Computed values

## HfCr5CN5 [P3m1]
MACE-MPA-0 (machine-learned potential) results
mean atomic volume: 8.9 Å^3/atom

## La2MnAlO6 [P4/mmm, #123], pressure: 16 GPa
PBEsol results
mean atomic volume: 10.2 Å^3/atom